{"formula": "La2Pd17", "sg": "R-3m", "case": "(11-20) surface", "xc": "r2SCAN", "surface energy γ [J m-2]": 1.43}
{"formula": "triclinic Cs10MoAs14O3SI2", "sg": "P1", "case": "(01-2) facet", "xc": "r2SCAN+rVV10", "surface energy γ [J m-2]": 0.18}
{"formula": "BiInO3", "sg": "Cmc21", "case": "(010) surface", "xc": "r2SCAN", "surface energy γ [J m-2]": 0.68}
{"formula": "orthorhombic Cr2Te2S", "sg": "Pbcn", "case": "(102) facet", "xc": "r2SCAN+rVV10", "remark": "perhaps lowered by a distortion", "surface energy γ [J m-2]": 0.77}
{"formula": "orthorhombic Cr2P", "sg": "Pnma", "case": "(112) facet", "xc": "r2SCAN", "surface energy γ [J m-2]": 1.33}
{"formula": "tetragonal FeRhAl2", "sg": "P4/mmm", "case": "(102) facet", "xc": "r2SCAN", "surface energy γ [J m-2]": 2.06}
{"formula": "orthorhombic CsMn4AsS3", "sg": "Cmcm", "case": "(010) facet", "xc": "r2SCAN", "surface energy γ [J m-2]": 0.21}
{"formula": "orthorhombic YThCrCoSi4", "sg": "Pmmn", "case": "(016) facet", "xc": "r2SCAN", "surface energy γ [J m-2]": 1.56}
{"formula": "orthorhombic BaHgSnTe4", "sg": "Ama2", "case": "(110) facet", "xc": "r2SCAN+rVV10", "surface energy γ [J m-2]": 0.34}
{"formula": "monoclinic Ti5O7", "sg": "C2/m", "case": "(010) facet", "xc": "r2SCAN", "surface energy γ [J m-2]": 1.08}
{"formula": "tetragonal FePd2Au", "sg": "I4/mmm", "case": "(100) facet", "xc": "r2SCAN", "surface energy γ [J m-2]": 1.66}
{"formula": "CaMnBeAs2", "sg": "P3m1", "case": "(11-20) surface", "xc": "r2SCAN", "surface energy γ [J m-2]": 0.78}